DFT results

| formula | space group | case | method | remark | me* [m0] |
|---|---|---|---|---|---|
| Lu4SrBa2O9 | No. 155 | - | r²SCAN | - | 0.52 |
| HgMgSi2P4 | No. 82 | - | r²SCAN | - | 0.29 |
| C13H11Br2N2Sb | No. 8 | -0.8% isotropic strain within the (001) plane | r²SCAN | doubtful | 3.51 |
| Mg2CdS2Se | No. 160 | - | r2SCAN-L | - | 0.22 |
| Rb2GeBr2I2 | No. 139 | - | LDA | - | 0.14 |
| Al4ScN5 | No. 44 | - | GGA-PBEsol | - | 0.51 |
| CsKZnPb | Ama2 | - | TASK | - | 0.94 |
| C8H6Se2 | P21/c | at 1 GPa | HSE06+D3 | doubtful: two programs disagree under rVV10 | 1.99 |